DFT (PBEsol) gives barium dicarbide (BaC2) in P6/mmm (remark: doubtful) a mean density of states in a window of roughly ±0.2 eV centred on E_F of 0.231 states/eV per atom. PW91 gives ZrNbN2 in P-6m2 (uniaxial strain ∥ [11-20]: +4.5%, transverse dimensions constant) a mean density of states in a window of roughly ±0.2 eV centred on E_F of 0.456 states/eV per atom and an average band velocity magnitude at E_F of 4.018 10⁵ m/s. LAK gives hexagonal molybdenum monophosphide (+2.25% [1-100]/[11-20] shear strain) a mean density of states in a window of roughly ±0.2 eV centred on E_F of 0.374 states/eV per atom, an average band velocity magnitude at E_F of 6.278 10⁵ m/s, a strain energy per atom of 2.780 meV/atom and a shear stress τ of 2.692 GPa. DFT (PBEsol) predicts that titanium monosilicide (TiSi) in Cmmm (+2% uniaxial strain parallel to [010]) has a mean density of states in a window of roughly ±0.2 eV centred on E_F of 0.591 states/eV per atom, a strain energy per atom of 1.983 meV/atom and a uniaxial stress (+ tensile, − compressive) of 2.067 GPa. r²SCAN+rVV10 gives Fe2AsI in P-6m2 (in the unit cell of Fe2AsBr) a mean density of states in a window of roughly ±0.2 eV centred on E_F of 0.951 states/eV per atom, an average band velocity magnitude at E_F of 2.511 10⁵ m/s, a spin polarization ratio near the Fermi energy of -43.05 % and a largest on-site spin moment of 2.130 μB. DFT (PBE) predicts that TeMoO6 in Pmm2 (at 6 GPa) (remark: doubtful) has a mean density of states in a window of roughly ±0.2 eV centred on E_F of 0.058 states/eV per atom. AM05 gives C15 ZrV2 in Fd-3m (biaxial ε_∥ = -2.4%, (001) plane) a mean density of states in a window of roughly ±0.2 eV centred on E_F of 1.839 states/eV per atom, a strain energy per atom of 4.800 meV/atom and a direction-averaged in-plane stress σ_ip (positive for tension) of -2.169 GPa. DFT (PBEsol) gives rocksalt carborundum in Fm-3m a mean density of states in a window of roughly ±0.2 eV centred on E_F of 0.141 states/eV per atom and a ΔE relative to R3m of 657.3 meV/atom. When unstrained TiN (NaCl type, Fm-3m) is measured, the Young's modulus is 390 GPa. When unstrained TiN (cubic, Fm-3m) is measured, the shear modulus is 192 GPa. DFT (PBEsol) predicts that titanium(III) nitride (TiN) in Fm-3m (in the unit cell of ZrN) has a mean density of states in a window of roughly ±0.2 eV centred on E_F of 0.578 states/eV per atom, an average band velocity magnitude at E_F of 5.535 10⁵ m/s, a Hill-averaged shear modulus G_H of 86.63 GPa, a Young's modulus (Voigt–Reuss–Hill average) of 195.6 GPa, an elastic tensor component C11 of 152.4 GPa and an elastic tensor component C12 of 55.48 GPa. PBE+D3 predicts that LiGeSi in R3m has a mean density of states in a window of roughly ±0.2 eV centred on E_F of 0.286 states/eV per atom and an average band velocity magnitude at E_F of 7.703 10⁵ m/s. DFT (PBEsol) gives CoNiSi2 in Pmn2_1 a mean density of states in a window of roughly ±0.2 eV centred on E_F of 0.361 states/eV per atom. DFT-LDA predicts that LaTiO2Te in P4/mmm has a mean density of states in a window of roughly ±0.2 eV centred on E_F of 0.445 states/eV per atom. SCAN predicts that PdNiSi in F-43m has a mean density of states in a window of roughly ±0.2 eV centred on E_F of 0.578 states/eV per atom and an average band velocity magnitude at E_F of 7.067 10⁵ m/s. SCAN predicts that Sc2Al in P6_3/mmc has a mean density of states in a window of roughly ±0.2 eV centred on E_F of 1.212 states/eV per atom. WC predicts that RhRuZn2 in Fm-3m has a mean density of states in a window of roughly ±0.2 eV centred on E_F of 1.359 states/eV per atom, an average band velocity magnitude at E_F of 3.220 10⁵ m/s, a spin polarization ratio near the Fermi energy of -41.44 % and a largest on-site spin moment of 0.529 μB. DFT (PBEsol) gives Pt3CoGeSi3 in Pm (-0.5% biaxial strain in the (001) plane) a mean density of states in a window of roughly ±0.2 eV centred on E_F of 0.280 states/eV per atom, a strain energy per atom of 0.745 meV/atom and a direction-averaged in-plane stress σ_ip (positive for tension) of -1.581 GPa. DFT (PBEsol) predicts that YNbCS in R3m (under an applied pressure of 3 GPa) has a mean density of states in a window of roughly ±0.2 eV centred on E_F of 0.274 states/eV per atom and an average band velocity magnitude at E_F of 3.557 10⁵ m/s. r2SCAN meta-GGA predicts that CoPtNi2Si4 in Pm (-2% uniaxial strain parallel to [001]) has a mean density of states in a window of roughly ±0.2 eV centred on E_F of 0.263 states/eV per atom, a strain energy per atom of 3.287 meV/atom and a uniaxial stress (+ tensile, − compressive) of -4.046 GPa. DFT (PBEsol) predicts that Cu3Sn in Pm-3m (in the unit cell of Pt3Sn) has a mean density of states in a window of roughly ±0.2 eV centred on E_F of 0.321 states/eV per atom and an average band velocity magnitude at E_F of 10.33 10⁵ m/s. DFT (PBEsol) predicts that Ta3CN2 in Amm2 (+2.4% uniaxial strain along [100], other dimensions held) (remark: doubtful: the average over energy may be far from the value at the Fermi level itself, and can even change the other way) has a mean density of states in a window of roughly ±0.2 eV centred on E_F of 0.225 states/eV per atom. DFT (PBEsol) gives VAl in P-6m2 (in the unit cell of TiAl) a mean density of states in a window of roughly ±0.2 eV centred on E_F of 0.813 states/eV per atom and an average band velocity magnitude at E_F of 3.108 10⁵ m/s. revTPSS predicts that LuNiC2 in Amm2 has a mean density of states in a window of roughly ±0.2 eV centred on E_F of 0.270 states/eV per atom and an average band velocity magnitude at E_F of 3.977 10⁵ m/s. TPSS gives PbAl2SnO6 in R32 a mean density of states in a window of roughly ±0.2 eV centred on E_F of 0.055 states/eV per atom. DFT (PBE) gives Ti3P2S3 in P-62m (remark: doubtful) a mean density of states in a window of roughly ±0.2 eV centred on E_F of 0.294 states/eV per atom.